Simulation summary

an isolated pair of neutral B and Se atoms, lowest electronic state found, relative to the separate atoms by scalar-relativistic r²SCAN (remark: not checked against measurements) => interaction energy (0.35 Å apart) 1016.3 eV, interaction energy (0.4 Å apart) 726.1 eV, interaction energy (0.45 Å apart) 521.7 eV, interaction energy (0.5 Å apart) 380.8 eV, interaction energy (0.6 Å apart) 214.7 eV, interaction energy (0.7 Å apart) 129.6 eV
gas-phase reaction ZnF2 + H2O → ZnF(OH) + HF by CCSD(T)//PBE0-D3(BJ) (remark: not checked against measurements; the saddle lies below the separated products; the reactants first form a complex; the barrier from the reactants' complex may be much higher) => activation enthalpy at 298 K (one step, from separated reactants) -21.4 kJ/mol
the reaction SiI* + H* → HI* + Si* on Si-terminated ZrSi2(021) (axes c < a < b) by rev-vdW-DF2 (remark: not checked against measurements) => reaction energy (each species adsorbed separately) 1.42 eV
reduced-density amorphous InGaZnO$_4$ (ρ = 5.53 g cm⁻³), O vacancy (charge +1; the missing O was bonded to 1 In, 1 Ga and 2 Zn; nearest metals Ga at 1.8 Å, Zn at 2.0 Å, In at 2.3 Å, Zn at 2.6 Å and Ga at 3.5 Å) by DFT-r2SCAN (remark: not checked against measurements; a learned potential made the glass; this form is never the stable one in HSE06) => standard deviation of the whole ESR pattern from In, Ga and H hyperfine splittings 59.9 mT, standard deviation of the whole ESR pattern from In, Ga and H hyperfine splittings (without the nucleus that adds most) 36.8 mT, participation ratio of the spin (as a share of a cell of about 170 atoms) 0.081